Crystal  Symmetry  Case  Theory  Atomic volume [A^3/atom]
PtAu4  I4/m  +1.5% biaxial strain in the (100) plane  r²SCAN+SOC  17.0
AlPd$_2$  I4/mmm, No. 139  -  HISS  14.3
Cu$_2$ZnGeSe$_2$S$_2$  C2, No. 5  -  DFT (PBEsol)  19.7
BaSr$_3$Ga$_4$Si$_4$  P-6m2, No. 187  -  GAM  25.3
RuPd$_2$Al$_3$  P4/mmm, No. 123  -  DFT-LDA  13.5
Y2NiZnC  P4/mmm  -  MACE-MPA-0 (machine-learned potential)  18.2
Zn$_4$SeS$_2$Te  Cm, No. 8  under uniaxial strain of +3.6% in the [100] direction  r²SCAN+D4  22.6
ScAlPAs  P3m1  -  r2SCAN meta-GGA  24.4